Crystal, Symmetry, System, Functional, Remark, Result
Li2TaNbO6, R-3, "(11-20) slab, 10.4-Å-thick slab", DFT (PBE), -, film thickness (nucleus to nucleus) 10.14 Å
Ru2B3, P63/mmc, "neutral Ru antisite on the B site (Ru(B)) (6-fold site), supercell size: 40 atoms, chemical potential limit: B-rich", PET-OMAD-S (machine-learned potential), -, ΔEf 7.27 eV
La2PtAu, Amm2, -, DFT (PBE), -, "near-Fermi-level density of states (DOS, window half-width ≈ 0.4 eV) 0.783 states/eV per atom"
MnBi2Se2Te2, R-3m, "2D slab, 1L", PBE+D3(BJ), -, cleavage energy Ecl 0.42 J m-2
Ge7S2SeTe4, Cm, -, DFT (PBE), -, lattice constant a 7.507 Å; unit cell dimension b 4.084 Å; c lattice constant 23.41 Å
B1 lutetium(III) nitride, -, "(0 0 1) slab, 11.9-Å-thick slab", DFT (PBE), -, E_vac − E_CBM 3.07 eV
MgCuAs, P4/nmm, "neutral As vacancy (V(As)), supercell size: 24 atoms", DFT (PBE), -, mean radial shift ⟨Δr⟩ of the defect's first neighbours (negative if inward) -0.079 Å; maximum atomic displacement in the host lattice 0.131 Å
NiFe, R-3m, "(11-20) slab, 4.9-Å-thick slab", DFT (PBE), -, E_vac − EF 3.80 eV
hexagonal-diamond germanium, P63/mmc, "(11-20) slab, 8.0-Å-thick slab passivated with hydrogen", PBEsol+D3(BJ), -, E_vac − E_VBM 4.54 eV
CaNiZnP2, I-4m2, -, PET-OMat-S (machine-learned potential), without LO-TO splitting, highest optical phonon frequency at Γ 299 cm⁻¹
Rb2PdC2, P-3m1, "(11-20) slab, 5.3-Å-thick slab", DFT (PBEsol), -, E_vac − E_VBM 1.63 eV
Pd6SiGe2, P-6, -, DFT (PBE), doubtful: it includes the strain energy of another functional's geometry, energy relative to the composition-weighted average of Pd2Ge and Pd2Si in their P-62m forms 5.220 meV per atom